Computed values

1. CSi11 in Cm, no. 8: PBE DOS near EF (about ±0.4 eV) 0.059 states/eV per atom
2. In3Na5O4 in Pmm2, no. 25, ε_[010] = +0.5%, uniaxial: PBE (remark: doubtful) DOS near EF (about ±0.4 eV) 0.128 states/eV per atom